Within DFT (r2SCAN), Si(111) contacted by Y5Si3, with segregated B is found to have a specific interfacial energy of 0.33 J m⁻².
Within DFT (r2SCAN), Ge(100) contacted by Sc5Pb3 is found to have a specific interfacial energy of -0.61 J m⁻².